La2O2(SO4) (C2/c): calculated and measured properties

Band gap
- calculated, an optimally tuned hybrid with spin-orbit coupling: 7.64 eV
- calculated, MS2: 5.25 eV
- calculated, GGA-PBE: 4.75 eV
- calculated, LDA: 4.71 eV
- calculated, r²SCAN: 5.29 eV
- calculated, HSE: 6.80 eV
- calculated, PBE+D3: 4.75 eV
- calculated, PBE0: 7.63 eV
- calculated, GGA-PBEsol: 4.82 eV
- calculated, r2SCANh: 6.41 eV
- calculated, LAK: 5.37 eV
- calculated, B3LYP: 7.04 eV
- calculated, vdW-DF-cx: 4.74 eV
- calculated, revPBE+D3: 4.78 eV
- expt.: 5.3 eV (monoclinic)

Debye temperature
- calculated, BEEF-vdW: 358 K
- calculated, PBE0: 380 K
- calculated, LAK: 384 K
- calculated, HSEsol: 395 K
- calculated, GGA-PBEsol: 380 K
- calculated, revPBE: 339 K
- calculated, HSE: 379 K
- calculated, GGA-PBE: 359 K
- calculated, r2SCANh: 389 K
- calculated, LDA: 400 K
- calculated, r2SCAN0: 395 K
- calculated, r²SCAN: 382 K
- calculated, B3LYP: 372 K
- calculated, revTPSS: 374 K
- expt.: 360 K (powder, calorimetric, common value for Y, La and Eu compounds, +/-50 K, heat-pulse calorimetry)

Density
- calculated, r2SCAN+D4: 5.49 g/cm³
- calculated, r²SCAN: 5.44 g/cm³
- calculated, HSE: 5.44 g/cm³
- calculated, GGA-PBE: 5.349 g/cm³
- calculated, PBE0: 5.45 g/cm³
- calculated, r2SCAN+rVV10: 5.51 g/cm³
- calculated, r2SCANh: 5.47 g/cm³
- calculated, GGA-PBEsol: 5.547 g/cm³
- expt.: 5.58 g/cm³ (X-ray density)
- expt.: 5.56 g/cm³ (directly measured, not X-ray density)